Simulation summary

crystal & symmetry & system & method & mean distance from C to 3 Al neighbours (for the defect's C) [Å] & mean distance from Li to 3 N neighbours (for the defect's Li) [Å] & net spin moment [μB] \\
\hline
wurtzite aluminum nitride & P6_3mc, no. 186 & carbon–lithium defect pair (CN–LiAl), q = -2, C3v & r2SCAN & 1.892 & 1.995 & 1 \\